Calculated properties

At the DFT-LDA level, monoclinic Ca2CuAuGa [No. 8] (remark: doubtful: it includes the strain energy of another functional's geometry) shows an energy of mixing from Ca2Cu2Ga and Ca2Au2Ga in the Immm structure of -21.40 meV/atom.